Calculated properties

| Formula | Symmetry | Case | Functional | Remark | Result |
|---|---|---|---|---|---|
| ZrSnO4 | I41/a | - | DFT-PBE | - | calculated bandgap energy 3.0 eV |
| ZrSi2 | Cmcm | (001) surface, 7.4 Å film | DFT-PBE | - | surface formation energy 1.5 J/m^2 |
| Li | - | (110) film, about 10 Å thick, with Ag for the outermost Li | DFT-PBE | - | mean density of states in a window of roughly ±0.2 eV centred on E$_{F}$ 0.327 states/eV per atom |
| Ta1 W1 | - | (100)-oriented film, ca. 8 Å thick, outermost tantalum exchanged for titanium | DFT-PBEsol | - | mean density of states in a window of roughly ±0.2 eV centred on E$_{F}$ 1.272 states/eV per atom |
| In1 Ni2 Sb1 | Pmn2$_{1}$ | (100) surface, t$_{film}$ = 5.7 Å | DFT-PBE | doubtful: it includes the strain energy of another functional's geometry | surface formation energy 1.0 J/m^2 |
| Be2 Mg2 O5 Zn1 | Imm2 | - | DFT-PBEsol | - | theoretical density 3.665 g/cm³; avg. NN distance r$_{NN}$ 1.761 Å; lattice parameter a 3.008 Å; lattice constant b 15.58 Å; c-axis length 4.101 Å; mean nearest-neighbour (NN) distance of zinc for a coordination number of 4 1.961 Å |
| Pb1 S2 Sn1 | Amm2 | isolated sheet, 2 layers thick | DFT (LDA) | doubtful | ionization potential (IP) 3.8 eV |
| Al1 Bi1 Co2 | P2$_{1}$ | (001) surface, t$_{film}$ = 15.0 Å | DFT-PBEsol | - | work function Φ 3.9 eV |
| Mo4 Re1 | C2/m | (100) surface, t$_{film}$ = 19.1 Å | DFT-PBE | - | calculated bandgap energy 0.0 eV |
| Cd1 Mg2 S4 Zn1 | R$\bar{3}$m | Cl atom occupying a S lattice site (next to 3 Cd and 3 Mg), 6.25% Cl doping | DFT-PBEsol | - | lattice parameter a 3.695 Å; c-axis length 36.15 Å; average nearest-neighbor distance at the 6-coordinate dopant site 2.764 Å; atomic volume change ΔΩ/Ω$_{0}$ 1.109 % |
| Al2Cu | P-3m1 | Sn substituting for Al, under +2% of biaxial strain in the (0001) plane ({111} on the underlying cubic axes), 1 in 18 | DFT (LDA) | doubtful: it includes the strain energy of another functional's geometry | substitution energy E$_{sub}$ 0.6 eV |
| disilicon carbide | Pm | - | WC | doubtful: it includes the strain energy of another functional's geometry | enthalpy of formation 0.4 eV atom⁻¹ |
| Cd1 Hg1 S2 | P3m1 | (11$\bar{2}$0) surface, t$_{film}$ = 4.2 Å | DFT-PBEsol | - | surface formation energy 0.3 J/m^2 |
| In1 N3 Sc1 Y1 | Imm2 | (010) surface, t$_{film}$ = 4.7 Å | DFT-HSE06 | - | ionization potential (IP) 4.3 eV |
| Bi1 La2 | I4/mmm | (100) surface, t$_{film}$ = 4.6 Å | PET-OMAD-S (machine-learned potential) | - | surface formation energy 0.6 J/m^2 |
| Hf1 N2 Zr1 | P3m1 | - | PET-OMAD-S (machine-learned potential) | - | enthalpy of formation -2.0 eV atom⁻¹ |